ScIn3O6 (space group R3, no. 146) by r2SCAN => heat of formation -2.35 eV/atom
NaLiTaNbO6 (space group R3, no. 146) by RPBE (remark: doubtful: it includes the strain energy of another functional's geometry) => heat of formation -2.44 eV/atom
TiBiRu2O6 (space group R3) by WC (remark: doubtful) => heat of formation -1.47 eV/atom
AlSi2TaO8 (space group I-4m2, no. 119) by r2SCAN (remark: doubtful: it includes the strain energy of another functional's geometry) => heat of formation -2.92 eV/atom
HfTiC2 (space group R-3m, no. 166) by PBEsol => heat of formation -0.93 eV/atom
beta-lutetium pyrosilicate by r2SCAN (remark: doubtful: it includes the strain energy of another functional's geometry) => heat of formation -3.52 eV/atom
ScGaS3 (space group P3m1, no. 156) by LDA => heat of formation -1.48 eV/atom
Ta2NbVO10 (space group Pm, no. 6) by rSCAN (remark: doubtful: it includes the strain energy of another functional's geometry) => heat of formation -2.81 eV/atom